Computed values

P at the Σ7 (321)[-111] symmetric tilt grain boundary in fcc Cu, substituting for Cu, 4.18 solute atoms per nm² / r2SCAN / shortest P–Cu interatomic distance 2.27 Å / net Bader charge of the P solute atom -0.59 e / GB expansion along the plane normal, referenced to the clean GB -0.04 Å
P substituting for Cu at the Σ5 (310)[001] symmetric tilt grain boundary in θ-CuAl2, areal solute density 1.1 atoms/nm² / r2SCAN (remark: may include another fault beside the boundary) / shortest P–Cu interatomic distance 2.31 Å / shortest P–Al interatomic distance 2.35 Å / GB expansion along the plane normal, referenced to the clean GB 0.05 Å